Q: What does DD-PBE0 on HSE06 geometries give for the N$_{\mathrm{Ge}}$–Si$_{\mathrm{Ge}}$ center in diamond-cubic germanium (at the measured lattice, charge 0, spin 1/2, about Cs symmetry, nucleus: Ge with 4 Ge at 2.44 to 2.45 Å, 2.44 Å from the atom with the most spin) (remark: the isotropic part lacks core polarization)?
A: The isotropic component of the germanium-73 hyperfine tensor is -4.02 MHz and the ⁷³Ge dipolar hyperfine constant T (A∥ = a$_{iso}$ + 2T) is -1.61 MHz.

Task: estimate the r2SCAN meta-GGA result for vanadium on the Zn site in cubic zinc sulfide (charge-state-specific ground-state geometry) (remark: not checked against measurements).
Answer: donor level (+1/0) above E$_{v}$ 1.50 eV, pressure coefficient of the energy separation from the VBM up to the (+1/0) level -5 meV/GPa and d[E$_{C}$ − ε(+1/0)]/dP 63 meV/GPa

Task: estimate the HSE06 hybrid DFT result for Al on As's site in zinc-blende AlAs [F-43m] (net spin 3 μB at charge +1 and 2 μB at charge 0).
Answer: mass-weighted displacement ΔQ between charge states +1 and 0 2.13 amu^½ Å and peak atomic displacement for the +1/0 charge-state pair 0.15 Å

Task: estimate the DFT (PBEsol) result for a foreign Ga atom on the (110) crystal face of cubic molybdenum (Mo) [Im$\bar{3}$m] (stepped (5 4 $\bar{1}$) surface without reconstruction, 11.5 Å terraces, steps parallel to [1$\bar{1}$1], one step-edge Mo replaced by Ga every 8.1 Å along the step) (remark: converged only to about 0.04 eV).
Answer: work-function shift Δφ with respect to the clean surface -0.01 eV

Task: estimate the DD-r²SCAN result for the W$_{\mathrm{In}}$–Vac$_{\mathrm{Ga}}$ center in monoclinic IGZO (InGaZnO$_{4}$) [P2/m] (cation-ordered structure, In site coordinated by 6 O, average distance 2.19 Å, total magnetic moment 0 μB for q = 0 and 1 μB for q = -1, metastable configuration for q = 0) (remark: the same atoms are lower as another defect; such values missed their lab check).
Answer: spectral width of the emission at T = 0 K (h⁺ capture, initial q = -1) 0.43 eV

Task: estimate the r²SCAN+rVV10 result for the band of the C-H stretch of CH bonded to two C and Hf (5 modes per cell) at the reacting site after the step O-H* + (O)2Hf(C5H5)(NMe2)* → (O)3Hf(C5H5)* + HNMe2 (earlier: HfCp(NMe2)3 binds at O-H and loses NMe2 as HNMe2, then the grafted group loses NMe2 as HNMe2 to another O-H) on a-SiO$_{2}$ (4.1 OH/nm²) (cell covering 1.5 square nanometres) (remark: not checked against measurements; one small patch, and a learned potential made the glass; the product may have lower forms).
Answer: I$_{IR}$ per cell (E ⊥ surface) 0.4 km/mol

Q: What does DFT (PBEsol) give for antipolar orthorhombic (Pbca) HfO2 with Eu on 6.25% of the cation sites and compensating vacancies on 1.56% of the O sites (stress-free, one quasi-random Hf30Eu2O63 cell) (remark: not checked against measurements)?
A: The E − E_Pca2_1 is -11.0 meV per formula unit.

Q: What does r2SCAN meta-GGA give for a Ga atom (bonded to 4 O; to 5 O without the defect; 2.52 Å from the defect) at an O vacancy holding one H (charge +1; as H on metal; the missing O was bonded to 1 In and 2 Ga; nearest metals Ga at 1.9 Å, In at 2.3 Å, Ga at 2.5 Å, Ga at 2.8 Å and Ga at 3.5 Å) in amorphous In-Ga oxide (In:Ga = 1:2) (remark: such values missed their lab check; a learned potential made the glass)?
A: The nuclear quadrupole coupling constant C_Q of ⁷¹Ga is 31.6 MHz and the asymmetry η$_{Q}$ of the quadrupole coupling tensor is 0.33.

Task: estimate the r²SCAN on r²SCAN+rVV10 geometries result for the reaction Si-O + H2 → Si-H + H-O of one molecule with one Si-O bond in glassy Zn$_{2}$SiO$_{4}$ (one scissile bond (1.62 Å, chosen for a low TS), attacked Si center bound to 4 O, leaving-group O to 1 Si and 2 Zn at 120° and 141° to the scissile bond) (remark: not checked against measurements; a learned potential made the glass; the search is unsure in glasses with a metal).
Answer: pre-reactive complex energy relative to the separated reactants (free molecule and empty glass) 0.54 eV

Task: estimate the DFT (PBEsol) result for H diffusion along the coincidence interface of Mo(110) with β-Si3N4(0001) (matched at 15:2 surface cells, rotated by 19.5°, Si3N4 strained by 3.6% and 1.5%) (remark: the same calculation in r2SCAN missed its lab check; an idealized interface).
Answer: solute segregation energy from the preferred site in bulk molybdenum (negative for binding) -1.04 eV

Q: What does r2SCAN meta-GGA give for an O atom (bonded to 3 In; 2.80 Å from the defect) at interstitial H (charge -1; as a hydroxyl; nearest metals In at 2.6 Å, In at 2.7 Å, In at 2.7 Å, In at 2.9 Å and In at 3.5 Å) in non-crystalline In$_{2}$O$_{3}$ (remark: such values missed their lab check; a learned potential made the glass; it may ionize in a larger cell; metals trap two of the electrons, and in HSE06 such forms are almost never as stable as charge +1; includes a lasting rearrangement of the glass)?
A: The ¹⁷O QCC (C_Q) is -4.37 MHz and the asymmetry η$_{Q}$ of the quadrupole coupling tensor is 0.77.

Task: estimate the r²SCAN on r²SCAN+rVV10 geometries result for the reaction Si-OH + HBr → Si-Br + H2O of one molecule with one Si-OH bond in amorphous SiO$_{2}$ (OH/Si = 1/6, modeled as Si$_{36}$O$_{75}$H$_{6}$) (at a representative 1.61 Å Si–O bond, with the attacked Si coordinated by 4 O, and the leaving O by 1 H and 1 Si at 125° to that bond) (remark: the same calculation in r2SCAN+rVV10 missed its lab check on reaction energies; the glass is a bond-switching model).
Answer: energy change on reaction (starting from the free gas and the empty glass, by-product lost to the gas phase, negative if energetically favoured) 0.61 eV

Task: estimate the LDA on r²SCAN+rVV10 geometries result for a free-standing (001) film of 6 cation layers cut from polar orthorhombic (Pca21) HfO2 (polar axis c, 1×2 cell, with 2 × (OH⁻ added on the positive face and H⁺ added on the negative face), doped with 1 Mg for Hf and 1 O vacancy per 52 Å² cell, dopants in the outermost cation layer at the polarization's negative face) (remark: the same calculation in r2SCAN+rVV10 missed its lab check; the doped film is only metastable with the dopants in the middle; includes a lasting rearrangement of the host with the dopants in the middle; includes a rearrangement of a face with the dopants in the middle).
Answer: segregation energy from the film center, negative if favorable -0.839 eV per Mg

Task: estimate the r²SCAN molecular dynamics result for the recoil ejection of TiO from the surface of TiN(100) with 2 O substituted for each N at 1.4 per nm², from the bare surface (TiO (bridging ligands included) given a 12.45 eV kick normal to and out of the surface, 4 Ti-N and 4 O-Ti bonds to the surface, Ti lying 2.24 Å below the top atom, 0.71 nm² lateral cell, 0 K, one MD run).
Answer: strongest force attracting the TiO species back towards the surface 5.86 eV/Å, TiO height relative to its initial position at maximum force 1.37 Å, polar emission angle of TiO on clearing the surface 11 deg, parallel kinetic energy E$_{∥}$ of TiO on clearing the surface 0.01 eV, rotational and vibrational kinetic energy of TiO on leaving the surface 0.31 eV and instantaneous kinetic energy of the substrate atoms as the TiO breaks clear 1.43 eV

Q: What does r²SCAN+rVV10 give for the band of the O-H stretch of hydrogen-bonded OH bonded to two Al and Ru (one mode per cell) at the reacting site after the step Ru(chd)(CO)3 → Ru(chd)(CO)2* + CO (chd = 1,3-cyclohexadiene) on hydroxylated α-Al2O3(0001), with 15.3 bridging OH per nm² (1.4 nm² cell) (remark: the product may have lower forms)?
A: The ⟨d⟩ of the stretching bonds is 0.981 Å, the Cartesian IFC between the bonded atoms in the bond direction is 41.0 eV/Å² and the H···O H-bond distance is 2.06 Å.

Task: estimate the HSE06-D3(BJ)//r²SCAN+rVV10 result for the reaction O-H* + O-SiCl3* → (O)2SiCl2* + HCl (later ligand exchange; following O-H* + SiCl4 → O-SiCl3* + HCl; the grafted Si is bonded to two O of the surface) on monoclinic HfO$_{2}$($\bar{1}$11) bearing 2.3 terminal OH and 2.3 bridging OH per nm² (hydroxylated) (calculated in a cell of 1.31 square nanometers) (remark: not checked against measurements).
Answer: E$_{rxn}$ to the separated products, at the best site found 0.81 eV